First-principles data

PBEsol predicts that Bi2FeNiO6 (R3) (+2.25% uniaxial strain along [0001]) has a density of electronic states g(E) within roughly 0.2 eV on either side of the Fermi level of 0.492 states/eV per atom, a degree of spin polarisation around EF of -97.46 %, a highest spin magnetic moment among all atomic sites of 1.978 μB, an energy relative to the unstrained structure of 1.940 meV per atom and a uniaxial stress (+ tensile, − compressive) of 2.597 GPa.
mBJ predicts that orthorhombic PbCd₂SeTe₂ (No. 44) has an electron band mass of 0.43 m₀.
PBEsol gives orthorhombic InGa₂As₂Sb (No. 44) a longest Sb–X distance (X = first-shell neighbor) of 2.762 Å.
EAM (force field) predicts that cubic Mg₄Ag₃Au (No. 229) ((001) biaxial strain, ε = -2.25%) has an energy relative to the unstrained structure of -1.581 meV per atom and a mean in-plane stress (negative in compression) of 0.624 GPa.
LAK predicts that hexagonal ordered Ge₀.₅Si₀.₅O₂ (No. 187) (P = 2 GPa) (remark: doubtful) has a mh* (harmonic average over directions) of 2.484 m₀.
LDA predicts that monoclinic Pd₂Ni₂GeSi₃ (No. 6) ((001) biaxial strain, ε = +1%) has a density of electronic states g(E) within roughly 0.2 eV on either side of the Fermi level of 0.317 states/eV per atom.
PBE predicts that orthorhombic strontium stannate (No. 62) (ε_[010] = +1%, uniaxial) has a longest Sr–X distance (X = first-shell neighbor) of 2.887 Å and an average lateral strain of -0.278 %.
SevenNet-0 (machine-learned potential) gives orthorhombic GeSnO₃ (No. 38) (remark: without LO-TO splitting) a highest-frequency Γ mode without LO–TO splitting of 657 cm^-1.